- CuAl2 (space group I4/mcm, no. 140), randomly distributed substitutional Si on Al sites, 11.9 per 100 lattice sites, or 18% of the Al sites, atoms at rest, averaged over directions: r2SCAN + Kubo-Greenwood on PBEsol geometries residual resistivity 13.9 μΩ cm, residual resistivity per defect concentration 1.2 μΩ cm per % of sites